crystal & symmetry & system & theory & remark & result \\
\hline
rutile GeO2 & P42/mnm & vacancy of Ge, charge -1, spin 1/2, about Cs symmetry, nucleus: O with 1 O at 1.33 Å, part of the defect and with the most spin & PBEsol on HSE06 geometries & the state is in doubt & isotropic ¹⁷O hyperfine coupling a -26.8 MHz; axial ¹⁷O hyperfine coupling b (A∥ = a + 2b) -116 MHz; quadrupole coupling eQVzz/h of ¹⁷O 17.9 MHz; net spin on the atom (in its Voronoi cell) 0.665 electrons \\
ring-opening step cyclo[C(C)CCHC(CC)CHCH]* -> CCHC(CC)CHCHCC* on the Ru(0001) surface & - & - & RPBE//rev-vdW-DF2 & - & activation barrier from the adsorbed reactant 0.83 eV \\
bixbyite indium oxide & - & molybdenum at the indium position, on In bonded to 6 O at 2.19 Å on average, magnetization 0 μB per cell at charge +3 and 1 μB per cell at charge +2 & HISS & such barriers missed their lab check, and real ones can be far lower & classical capture barrier from the configuration-coordinate curves (electron capture at charge +3) 0.11 eV; Marcus capture barrier (electron capture at charge +3) 0.13 eV \\
Ge(100)(2×1)-Cl, one Cl atop each dimer atom & - & etch step H(g) → H (on its neighbour Ge), with the surface's Ge-Ge parted (the first reaction of H• near the Ge-Ge back bond of (*Ge)2GeCl2; once the site has reacted with 1 Cl2), 1.28 nm² supercell & HSE06-D3(BJ)//r2SCAN+rVV10 with a ωB97M-V cluster correction & r2SCAN+rVV10 missed its lab check on barriers; a lower path may exist; another bond may react more easily; includes the strain of a crowded layer; semilocal DFT tends to lower or remove radicals' barriers; the saddle may be that of another motion & activation barrier (from the adsorbed state) 0.08 eV; transition-state energy (relative to the separated reactants) 0.08 eV; reverse barrier 1.14 eV; overall barrier (largest rise from any state to a later one) 0.08 eV \\